{"compound": "C on Si's site with added H near the interface of SiO2 on Si0.75Ge0.25(001) strained to Si", "system": "located in Si0.75Ge0.25, interface 1 at a distance of 3.5 Å", "method": "DFT-HSE06", "remark": "one site in one model", "total spin moment in charge state 0 [μB]": 1, "maximum Hirshfeld spin moment on a single atom (Ge), charge state 0 [μB]": 0.47}
{"compound": "c-In2O3", "system": "technetium on the indium site, 6-fold O-coordinated In site, mean distance 2.18 Å, total magnetic moment 2 μB for q = +2 and 3 μB for q = +1, metastable configuration for q = +2", "method": "DFT-HSE06", "remark": "the host also self-traps holes; such barriers missed their lab check, and real ones can be far lower", "Marcus barrier for hole capture in charge state +1 [eV]": 0.00}
{"compound": "splitting of adsorbed CH3CH into adsorbed CH2CH and one hydrogen adatom on the silicon-terminated (210) face of HfSi (axis lengths b < c < a)", "method": "r²SCAN+rVV10//rev-vdW-DF2", "remark": "the same calculation in rev-vdW-DF2 missed its lab check", "barrier height from the adsorbed reactant to the transition state [eV]": 0.86}
{"compound": "amorphous In-Ga-O with In:Ga = 2:1", "system": "O atom (bonded to 3 In and 1 Ga; to 2 In and 1 Ga without the defect; 2.53 Å from the defect) at interstitial H (charge -1; as H on metal; nearest metals Ga at 1.7 Å, In at 1.9 Å, In at 2.9 Å, In at 3.2 Å and Ga at 3.6 Å)", "method": "HSE06 on r²SCAN geometries", "remark": "such values missed their lab check; a learned potential made the glass; usually not the lowest form at this charge", "¹⁷O NMR quadrupolar coupling parameter C_Q [MHz]": 3.57}
{"compound": "aq. H2O2 oxidation of Ga(OH)2(H2O)-AsH2 (Ga-As bond, GaAs cluster model)", "system": "with 1 more explicit water and 1 M etchant, oxidation over multiple steps", "method": "ωB97M-V/SMD//B3LYP-D4", "remark": "this method missed its lab check; B3LYP-D4 and ωB97M-V disagree, so the saddle may be misplaced; probably too high, as this functional overestimates saddles with a long O-O bond; the metal has fewer neighbors than in many solids, so may react far more easily than its film; the metal may hold too few waters; ωB97M-V's barriers on metals are below measured ones", "gas-phase electronic energy component of the Gibbs free energy of activation at 25 °C [kJ mol⁻¹]": -0.8, "implicit solvation contribution to the free energy barrier at 25 °C [kJ mol⁻¹]": 65.5, "ΔZPVE term in ΔG‡ (25 °C) [kJ mol⁻¹]": -2.9, "ΔH_therm contribution to ΔG‡(25 °C) [kJ mol⁻¹]": -4.0, "−TΔS contribution to ΔG‡ at 25 °C [kJ mol⁻¹]": 58.1}
{"compound": "Sb/Ru(0001) (single adatom, B step, triangular microfacet)", "method": "r²SCAN+rVV10", "remark": "this method missed its lab check on barriers; the program warned about an electronic state; the slab's magnetism may be an artefact", "step-edge diffusion barrier (hopping along the step's foot) [eV]": 0.513, "push-out barrier for step descent, from the upper edge [eV]": 0.835, "Ehrlich–Schwoebel barrier for exchange (step-descent saddle energy minus terrace saddle energy) [eV]": 0.684}
{"compound": "pristine Co(0001)", "system": "ordered monolayer of the alcohol C10H5F17O (R-OH → RO* + ½ H2, R = 1H,1H,2H,2H-perfluorodecyl)", "method": "rev-vdW-DF2", "remark": "this kind of calculation missed its lab check", "coverage Γ of lowest E per molecule (tested at 2.72, 3.17 and 3.81) [molecules/nm²]": 3.17}
{"compound": "MgAl2O4 spinel", "space_group": "Fd-3m", "system": "Sb on Mg's site, with the pure elements as reservoirs", "method": "rev-vdW-DF2 with HSE06 band edges", "remark": "not checked against measurements", "formation energy ΔE_f with the Fermi level at the center of the bandgap [eV]": 6.44, "q minimizing the formation energy E_f(q) at E_F = E_g/2 above the VBM [e]": 1}
{"compound": "acetylacetone (enol) adsorbed on bare ZrN(100)", "system": "coverage 0.73 per nm², intact", "method": "r²SCAN+rVV10", "distortion energy of the surface on adsorption [eV]": 0.78, "adsorbate contribution to the deformation energy [eV]": 2.77, "adsorbate-slab interaction energy, excluding deformation energies [eV]": -6.73, "nonlocal correlation contribution to the adsorption energy (dispersion) [eV]": -0.55}
{"compound": "H3PO4-induced splitting of Si(OH)2F-OSi(OH)3 (SiO2 model cluster) at its Si–O bond under aqueous conditions", "system": "3 extra explicit H2O, [etchant] = 1 M, associative pathway", "method": "ωB97M-V/SMD//B3LYP-D4", "remark": "this method missed its lab check", "free energy of the product complex with respect to the isolated reactants at 25 °C [kJ mol⁻¹]": 31.7}
{"compound": "O-vacancy complex with 2 N in place of 2 neighboring O, near the interface between amorphous SiO2 and the amorphous InGaZnO4 beneath it", "system": "a-SiO2 side of interface 1, d = 0.3 Å", "method": "TASK", "remark": "one site in one model; one charge is only metastable; the defect moves or rebonds away from this site; includes a wider rearrangement of the stack; the same calculation in HSE06 missed its lab check", "E(+1/0) − E_V, with E_V of amorphous InGaZnO4 [eV]": -0.08, "E(0/-1) − E_V, with E_V of amorphous InGaZnO4 [eV]": 4.47, "E(0/-2) − E_V, with E_V of amorphous InGaZnO4 [eV]": 3.08}
{"compound": "TeO2 glass", "system": "reaction Te-O + NH3 → Te-NH2 + H-O of one molecule with one Te-O bond, before reaction, molecule next to a 1.99 Å scissile bond chosen as representative, where the attacked tellurium has 4 O ligands and the leaving oxygen binds 2 Te at 126° to the bond", "method": "r²SCAN+rVV10", "remark": "a learned potential made the glass", "Te(attacked)–O(leaving) distance [Å]": 1.98, "internuclear distance r between the attacked tellurium and the nitrogen of the attacking molecule [Å]": 2.33, "distance between the N of the molecule and the transferred H [Å]": 1.02, "leaving O–transferred H separation [Å]": 3.05}
{"compound": "CdF2(111)", "system": "top Cd atom (originally bonded to 7 F) carrying 2 HCOO (the surface has 2 F fewer), simulation cell with a 1.50 nm² cross-section parallel to the surface", "method": "r²SCAN+rVV10", "remark": "a state may be metastable", "Bader net atomic charge (NAC) of Cd [e]": 1.49, "total Bader charge of the ligands [e]": -1.38, "Δz of the Cd atom (positive outward) [Å]": 0.06, "d_min(Cd–surface) [Å]": 2.26, "number of remaining Cd–surface bonds": 5}
{"compound": "α-AlF3(01-12) at its sixfold site", "system": "ligand transfer F* + B(CH3)3 → CH3* + BF(CH3)2, which hands CH3 to a top Al atom (originally bonded to 6 F), 1.92 nm² cell", "method": "RPBE//r²SCAN+rVV10", "remark": "not checked against measurements", "binding energy of the reactant on the surface before reaction (negative if bound) [eV]": 0.25, "ΔE_rxn (separated reactants → separated products) [eV]": 0.49, "energy of the adsorbed products relative to the separated reactants, before desorption [eV]": 0.24, "desorption energy of the gaseous reaction product [eV]": 0.25}
{"compound": "substitutional N on the O site near the interface of Al2O3 on Al0.25Ga0.75N(0001)", "system": "Al2O3/Al0.25Ga0.75N interface #2 (N-polar, (000-1)), 1.1 Å on the amorphous Al2O3 side, bonded to 3 Al", "method": "DFT-r2SCAN", "remark": "one site in one model; the same calculation in HSE06 missed its lab check", "disproportionation energy U_eff for 2 D^q → D^(q+1) + D^(q−1), q = 0 [eV]": 1.47}
{"compound": "gaseous YHCl2", "system": "name: dichlorohydridoyttrium", "method": "G0W0@ωB97X-D3(BJ)//ωB97X-D3(BJ)", "remark": "not checked against measurements", "binding energy of the occupied level numbered 1 from the HOMO, degenerate sets counted once [eV]": 10.2, "binding energy of the occupied level numbered 2 from the HOMO, degenerate sets counted once [eV]": 11.8, "binding energy of the occupied level numbered 3 from the HOMO, degenerate sets counted once [eV]": 12.0, "binding energy of the occupied level numbered 4 from the HOMO, degenerate sets counted once [eV]": 12.3, "binding energy of the occupied level numbered 5 from the HOMO, degenerate sets counted once [eV]": 12.9, "binding energy of the occupied level numbered 6 from the HOMO, degenerate sets counted once [eV]": 24.1}
{"compound": "the aqueous reaction H15FSi10 (SMILES F[Si]12[SiH2][SiH]3[SiH2][SiH]([SiH2][SiH]([SiH2]3)[SiH2]1)[SiH2]2) + S(O)2(OH)(OOH) → H15FOSi10 (SMILES F[Si]12O[SiH2][SiH]3[SiH2][SiH]([SiH2][SiH]([SiH2]3)[SiH2]1)[SiH2]2) + H2SO4", "system": "undissociated molecules at 1 mol/L in pure water, no explicit solvent", "method": "LC-ωPBE-D3(BJ)/SMD//B3LYP-D4", "remark": "checked against only a few measurements", "ΔG at 25 °C [kJ mol⁻¹]": -514.1}
{"compound": "gaseous GeH2(NCMe)", "system": "name: (acetonitrile)dihydridogermanium", "method": "binary-encounter-Bethe (BEB) theory on G0W0 levels//ωB97X-D3(BJ)", "remark": "not checked against measurements", "electron-impact TICS at 50 eV [Å²]": 11.6, "electron-impact TICS at 70 eV [Å²]": 11.8, "electron-impact TICS at 100 eV [Å²]": 11.1, "electron-impact TICS at 200 eV [Å²]": 8.40, "electron-impact TICS at 500 eV [Å²]": 4.78, "electron-impact TICS at 1000 eV [Å²]": 2.86}
{"compound": "amorphous Ga-Zn-O with Ga:Zn = 2:1", "system": "O atom (bonded to 3 Ga and 1 Zn; to 2 Ga and 2 Zn without the defect; 2.72 Å from the defect) at an O vacancy holding one H (charge +1; as H on metal; the missing O was bonded to 2 Ga and 2 Zn; nearest metals Ga at 2.2 Å, Zn at 2.4 Å, Ga at 2.4 Å, Zn at 2.6 Å and Ga at 3.5 Å)", "method": "DFT-r2SCAN", "remark": "not checked against measurements; a learned potential made the glass; without the cell's charged background, about 0.2 eV higher per unit of positive charge; with the core hole its sign may differ", "initial-state contribution to the O 1s binding energy shift from the average over O atoms in the defect-free film [eV]": -0.38, "initial-state chemical shift of the O 1s XPS binding energy from the same atom's defect-free value [eV]": -0.12}
{"compound": "reaction Si(SiH3)(OH)2-SiH3 + H2O (Si-Si cleavage, aqueous, Si cluster model)", "system": "direct mechanism in pure water, no adduct, 2 extra explicit H2O", "method": "LC-ωPBE-D3(BJ)/SMD//B3LYP-D4", "remark": "this method missed its lab check; a lower path may exist", "maximum Gibbs energy rise from the reactants or any minimum to a later transition state at 25 °C [kJ mol⁻¹]": 111.3, "log10(k_Eyring/s⁻¹) per bond at 25 °C in pure water": -6.7}
{"compound": "amorphous In-Ga-Zn-O (In:Ga:Zn = 3:1:2)", "system": "In atom (bonded to 6 O; 2.85 Å from the defect) at interstitial H (charge -1; as a hydroxyl; nearest metals Ga at 2.3 Å, Zn at 2.6 Å, In at 2.7 Å, Ga at 2.8 Å and In at 2.8 Å)", "method": "DFT-r2SCAN", "remark": "not checked against measurements; a learned potential made the glass; it may ionize in a larger cell; metals trap two of the electrons, and in HSE06 such forms are almost never as stable as charge +1; without the cell's charged background, about 0.2 eV higher per unit of positive charge; with the core hole its sign may differ", "initial-state contribution to the In 1s binding energy shift from the average over In atoms in the defect-free film [eV]": 0.06, "initial-state chemical shift of the In 1s XPS binding energy from the same atom's defect-free value [eV]": -0.02}
{"compound": "MoCl5/Si3H8 thermal ALD process for MoSi2 on Si-terminated hexagonal MoSi2(10-11)", "system": "doses: 10 Pa for 2 s then 100 Pa for 10 s, with 5 s purges", "method": "a mean-field microkinetic model on rev-vdW-DF2 (worse than guessing on published processes)", "remark": "this model missed its lab check; some by-products' volatility is assumed; saturation is unsure, as dense layers rebuild the surface; etching; that may be false, as this functional puts deposition too far uphill; the amount may depend on the film's assumed reach", "net growth per cycle (GPC) of Mo at 400 °C [atoms/nm²]": -5.0, "net growth per cycle (GPC) of Si at 400 °C [atoms/nm²]": -10}
{"compound": "(0001)-oriented wurtzite Al0.67Sc0.33N between shorted (001)-oriented gold electrodes", "system": "single-domain ordered-alloy slab with 8 cation planes, minority cations forming zigzag chains, fcc gold strained to fit the slab, atomically abrupt interfaces", "method": "TASK on r²SCAN+rVV10 geometries", "remark": "the same calculation in HSE06 missed its lab check", "Φ_n (P pointing away from the interface) [eV]": 2.53, "Φ_n (P pointing toward the interface) [eV]": 1.85, "depth of the valence-band maximum below the electrode Fermi level (P away from the interface) [eV]": 1.21, "p-type Schottky barrier with polarisation pointing towards the interface [eV]": 1.88}
{"compound": "1T-HfS2", "space_group": "P-3m1", "system": "Na on Hf's site", "method": "DFT-HSE06", "(+/3−) charge transition level above the VBM [eV]": 0.55, "(+/3−) charge transition level below the CBM [eV]": 1.31}
{"compound": "corundum (Al2O3)", "system": "silicon on the aluminum site complexed with magnesium on the aluminum site, charge +1, spin 1/2, about C1 symmetry, nucleus: O with 3 Al at 1.85 to 1.92 Å and 1 Mg at 2.09 Å, 2.68 Å from the atom with the most spin", "method": "DFT-HSE06", "isotropic ¹⁷O hyperfine constant A_iso [MHz]": -2.67, "anisotropic part b of the ¹⁷O hyperfine interaction (A∥ = a_iso + 2b) [MHz]": -4.56, "¹⁷O nuclear quadrupole coupling e²Qq/h [MHz]": 3.09, "η_Q": 0.18, "integrated spin magnetization in the atom's Voronoi volume [electrons]": 0.024, "PAW-sphere s spin population of the atom [electrons]": 0.001}
{"compound": "Mo(CH2CHCHCH2)3 adsorbed on Mo(110) already carrying 11.4 H adatoms per square nanometre", "system": "1.75 nm² of surface per periodic cell", "method": "r²SCAN+rVV10//rev-vdW-DF2", "remark": "the same calculation in rev-vdW-DF2 missed its lab check on clean surfaces; an adsorbed state may be short-lived", "ΔE_ads relative to the clean surface (positive = weaker adsorption) [eV]": 3.67}
{"compound": "ferroelectric orthorhombic HfO2", "system": "carbon on the oxygen site, 4-fold Hf-coordinated O site, mean distance 2.18 Å, total magnetic moment 0 μB for q = +4 and 1 μB for q = +3, metastable configuration for q = +3", "method": "DFT-HSE06", "remark": "it has rearranged away from the named sites", "(4+/3+) charge transition level above the VBM [eV]": 4.37, "(4+/3+) charge transition level below the CBM [eV]": 1.71}
{"compound": "4H-CSi", "system": "carbon vacancy defect complexed with oxygen on the carbon site, at the h site of C and the k site of C, spin moment 1 μB in charge state +3 and 0 μB in charge state +2", "method": "DFT-HSE06", "remark": "one charge is never the lowest (negative U); the pair isn't bound at some charges; such values missed their lab check", "Franck–Condon relaxation energy in charge state +3 after a vertical transition from charge state +2 [eV]": 0.54, "Huang-Rhys parameter for charge state +3, from the relaxed geometry of charge state +2": 11, "effective phonon frequency ħΩ for charge state +3 in the +3/+2 configuration coordinate diagram [meV]": 43, "Franck–Condon relaxation energy in charge state +2 after a vertical transition from charge state +3 [eV]": 0.58, "Huang-Rhys parameter for charge state +2, from the relaxed geometry of charge state +3": 11, "effective phonon frequency ħΩ for charge state +2 in the +3/+2 configuration coordinate diagram [meV]": 50}
{"compound": "O vacancy near an interface of the ZrO2/SiO2/Si(001) stack", "system": "depth 1.8 Å into a-ZrO2 from the second SiO2–ZrO2 interface (interface 3), bonded to 3 Zr", "method": "DFT-HSE06", "remark": "one site in one model; one charge is only metastable; the glass itself may hold the carrier; this method missed its lab check", "vertical charge transition level above the Si VBM (charge 0 → +1) [eV]": 0.43, "relaxation energy after the vertical transition from charge 0 to +1 [eV]": 0.87, "configuration-coordinate difference ΔQ between the +1 and 0 charge states [amu^½ Å]": 3.8}
{"compound": "CNb", "space_group": "Fm-3m", "system": "O at a vacancy trap on the Nb sublattice", "method": "PBEsol on rescaled r²SCAN geometries", "remark": "not checked against measurements", "log10 of the vacancy concentration per host atom required to trap 50% of the O at 100 °C": -56.3, "log10 of the vacancy concentration per host atom required to trap 50% of the O at 400 °C": -31.3, "log10 of the vacancy concentration per host atom required to trap 50% of the O at 800 °C": -19.7}
{"compound": "α-cristobalite SiO2(101) with 4.9 single silanols per nm²", "system": "reaction O-AlCl2* + H2O2 → O-AlCl(OOH)* + HCl (co-reactant's ligand exchange; following O-H* + AlCl3 → O-AlCl2* + HCl; the grafted Al is bonded to one O and one OH of the surface), 1.63 nm² cell", "method": "transition-state theory on rev-vdW-DF2//r²SCAN+rVV10", "remark": "r2SCAN+rVV10 missed its lab check on barriers; a higher saddle may lie on the way", "decadic logarithm of the unimolecular rate constant (s⁻¹) for reaction of the adsorbed complex at 400 °C": 3.8}
{"compound": "SiI2CH3* → CH3* + SiI2* on the Si/Ti-terminated C54-TiSi2(131) surface, indexed with a < b < c", "method": "rev-vdW-DF2", "remark": "not checked against measurements", "reaction energy for separately adsorbed reactants and products [eV]": 0.75}